{"compound": "HfO2(-111) (monoclinic, fluorinated surface, 18.3 F/nm²)", "system": "ligand transfer F* + TiCl4 → Cl* + TiFCl3, which hands Cl to a top Hf atom (originally bonded to 5 F and 3 O; already with 2 Cl in place of as many F; already 2.8 Å from its original site), 1.31 nm² cell", "method": "r2SCAN+rVV10", "remark": "not checked against measurements; the starting surface has a lower form; the surface is metastable, as it has a lower form", "reaction energy (from the separated reactants to the separated products) [eV]": 0.24, "reaction energy (from the separated reactants to the adsorbed products, before desorption) [eV]": 0.39, "reaction energy (from the separated reactants to the separated products, in the surface's lowest form found) [eV]": -0.03}